First-principles data

Crystal	System	Method	Remark	Result
baddeleyite-type HfO2	pair made of a Sc atom occupying a Hf lattice site and a W atom occupying a Hf lattice site	HSE06	the host may rearrange around Sc_Hf(+1)	complex binding energy for Fermi level at the host's own trapped hole's level (energy cost of separating the pair) 0.01 eV
monoclinic ZrO2	pair made of a C atom occupying an O lattice site and a Sc atom occupying a Zr lattice site	HSE06	C_O–Sc_Zr(+3) has rearranged away from the named sites; the host may rearrange around C_O(+4)	complex binding energy for C_O•••• + Sc_Zr′ → (C_O-Sc_Zr)••• (energy cost of separating the pair) 1.64 eV